Simulation summary

Calculations on PbZrO3 in R3c with at 0 K, r2SCAN yield a max. clamped EO coefficient r_ij of 14.16 pm/V, a largest product of refractive index cubed and clamped Pockels coefficient of 175.9 pm/V and a best-direction ratio of clamped n³r to the dielectric constant along the field of 4.71 pm/V.